Computed values

* Zr₂TiS₃Se₃ [Cm, #8]: HSEsol calculated smallest direct gap 1.005 eV
* Rb2KRhF6 [Fm-3m], (110) surface, 12.6 Å film: r²SCAN+D3(BJ) calculated smallest direct gap 2.395 eV